Task: estimate the HISS+SOC result for Co2HfSi2 in I4/mmm.
Answer: volume 12.8 Å³ per atom

Q: What does r²SCAN give for Sc3Pd2Ag in P4/mmm?
A: The formation energy is -0.72 eV per atom.

Task: estimate the r²SCAN result for AlSb₆Y₅ in R3, rhombohedral (at the lattice parameters of In₅AlSb₆).
Answer: mean distance to the nearest neighbour 2.774 Å and mean distance from the Y site to its 4 nearest neighbours 2.930 Å

Task: estimate the DFT-LDA result for Hf2N2Se in P63/mmc (on the lattice of Hf2N2S).
Answer: theoretical band gap 0.50 eV

Q: What does HSE give for Cd2ZnSeTe2 in I-4m2 (+2.4% shear strain between [001] and [100])?
A: The lowest optical phonon at the zone centre (negative if imaginary) is 43.28 cm⁻¹.

Q: What does r²SCAN give for GaInLaY in P4mm, tetragonal?
A: The theoretical band gap is 0.00 eV.

Q: What does B3LYP give for CsLa₂NaTe₄ in P2/m, monoclinic (at the lattice parameters of NaLa₂TlTe₄)?
A: The lowest optical phonon at the zone centre (negative if imaginary) is 39.22 cm⁻¹.

Q: What does HSE give for Ge₂LaO₈Ta in I4̄m2, tetragonal?
A: The theoretical band gap is 4.73 eV.

Task: estimate the HSE12s result for CrMoV₂ in F4̄3m, cubic (biaxially strained by +1.5% in the (001) plane).
Answer: volume 13.2 Å³ per atom

Task: estimate the r²SCAN result for PbSSe₂Sn₂ in P3̄m1, trigonal.
Answer: volume 27.0 Å³ per atom

Task: estimate the DFT-LDA result for Mg2FeH6 in Fm-3m (at 10 GPa).
Answer: theoretical band gap 1.81 eV

Q: What does rVV10 give for NbS₃TaTe in P3m1, trigonal (at the lattice parameters of NbVS₃Te)?
A: The mean distance to the nearest neighbour is 2.544 Å and the mean distance from the Ta site to its 3 nearest neighbours is 2.460 Å.